V2O3H(OH)2 (C2/m): theory against experiment

Density
- calculated, r2SCAN+rVV10: 3.7 g/cm³
- calculated, DFT (r2SCAN): 3.64 g/cm³
- lab: 3.53 g/cm³ (häggite, from X-ray cell)